DFT results

Calculations on BH2 adsorbed on the Mo(110) surface precovered with 23.2 × 10^14 B atoms/cm² (1.12 nm² cell) with r2SCAN+rVV10//rev-vdW-DF2 (remark: the same calculation in rev-vdW-DF2 missed its lab check on clean surfaces; an adsorbed state may be short-lived) yield a formation energy (reference species: BH3(g), H2(g)) of -1.71 eV and a coverage-induced change in adsorption energy from the clean surface (positive if weaker) of 0.95 eV.
With optB88-vdW//rev-vdW-DF2, we obtain for RuO(EtCp) adsorbed on Ru(10-15) (remark: the same calculation in rev-vdW-DF2 missed its lab check) a formation energy taking Ru(s), CH4(g), H2O(g) and H2(g) as the reference states of 4.50 eV.